Computed values

Crystal & Symmetry & Theory & Remark & Energy of mixing from CaHgP and CaHgAs in the P-62m structure [meV/atom] \\
\hline
Ca3Hg3As2P & P-6 & PBE+D3(BJ) & doubtful: it includes the strain energy of another functional's geometry & 1.143 \\
Ca3Hg3AsP2 & P-62m & PBE+D3(BJ) & doubtful: it includes the strain energy of another functional's geometry & 1.515 \\